Calculated properties

amorphous InGaZnO4 (a-InGaZnO4), O atom (bonded to 1 In and 2 Zn; 2.91 Å from the defect) at an O vacancy (charge 0; the missing O was bonded to 1 In, 1 Ga and 1 Zn; nearest metals In at 1.6 Å, Ga at 1.7 Å, Zn at 2.2 Å, Zn at 3.0 Å and Ga at 3.6 Å); HSE06 on r2SCAN geometries (remark: such values missed their lab check; a learned potential made the glass); quadrupole coupling C_Q of ¹⁷O: 5.60 MHz